Calculated properties

Task: estimate the transition-state theory on optB88-vdW//r²SCAN+rVV10 (no better than guessing on published processes) result for the initial uptake of WF6 after the inhibitor (dimethylamino)trimethylsilane (100 Pa; a full layer wherever it stays) on bare TiN(100) surface versus an amorphous SiO2 surface with 4.1 OH per nm² (at 10 Pa precursor) (remark: r2SCAN+rVV10 missed its lab check on sticking probabilities; first steps on ideal surfaces, not a film's selectivity; one patch of a glass that a learned potential made; the limits are for a further step that takes 1 s or no time; the slab has a lower form; this approach missed its lab check on selectivity).
Answer: lower-bound estimate of the decadic logarithm of the uptake-rate ratio of TiN(100) to SiO2 at 250 °C 11.3 and upper end of the estimated range of log10 of the TiN(100)-to-SiO2 uptake rate ratio at 250 °C 17.0